Simulation summary

trigonal C<sub>4</sub>Mo<sub>3</sub>Si<sub>2</sub>Ti<sub>3</sub> (space group P3m1) by SevenNet-l3i5 (machine-learned potential) -> C<sub>44</sub> 78.13 GPa, polycrystalline Poisson's ratio ν (Hill average) 0.338, polycrystalline longitudinal elastic wave velocity v<sub>l</sub> 7.194 km/s, isotropic aggregate V<sub>S</sub> 3.561 km/s, Debye temperature derived from elastic moduli 518.6 K